DFT results

## Pu2O2S in P-3m1, uniaxial [0001] strain of +0.8%
HSE12s results
highest spin moment of any atom: 4.436 μ_B
strain energy E_s: 0.524 meV atom⁻¹
applied uniaxial stress (σ > 0 for tension): 1.115 GPa

## Zn2SbMn3O8 in R-3m
PBEsol results
remark: not the ground state
ΔE_f: -1.4 eV atom⁻¹

## CrMgSi4O10 in P4/ncc
HISS results
remark: doubtful: the cell is unstable against strain in DFT
elastic constant C11: 238.7 GPa
elastic constant C12: 99.67 GPa
elastic constant C13: 61.86 GPa
elastic constant C33: 182.8 GPa
elastic constant C44: -1.64 GPa

## SnMg2Si2O8 in C2/m, at the lattice parameters of Mg2SnGe2O8
B3LYP results
calculated smallest valence-to-conduction band gap at the same k-point: 5.445 eV

## SnPt2Sr5 in I4/mcm
HSE06 results
ΔE_f: -0.7 eV atom⁻¹

## CoTa in P2_1/m
r²SCAN+rVV10 results
N(E) within ~0.2 eV of E_F: 0.418 states/eV per atom
avg. Fermi velocity v_F: 2.990 10⁵ m/s

## Zn3CrSe4 in P-43m, ferromagnetic
HSE06 results
calculated VBM–CBM gap: 0.0 eV

## Ni2SiGe in Fm-3m, at 4 GPa
LDA results
N(E) within ~0.2 eV of E_F: 0.362 states/eV per atom
avg. Fermi velocity v_F: 6.672 10⁵ m/s

## Pb4GaTaO8 in Cmmm
PET-MAD-S 1.6 (machine-learned potential) results
atomic volume: 14 Å^3/atom

## Ag2Pd9Cr in P4/mmm, ferromagnetic
TPSS results
remark: doubtful
magnetization M: 0.3 μ_B/atom

## Al6N5As in R3, biaxially strained by +1% in the (0001) plane
PBEsol results
directional harmonic mean hole mass ⟨1/m_h*⟩⁻¹: 0.764 m_e
strain energy E_s: 2.583 meV atom⁻¹
average in-plane stress (tensile positive): 3.444 GPa

## Nb3CoNi2Si3 in P3m1
r2SCAN results
remark: doubtful: the average over energy may be far from the value at the Fermi level itself, and can even change the other way
N(E) within ~0.2 eV of E_F: 0.473 states/eV per atom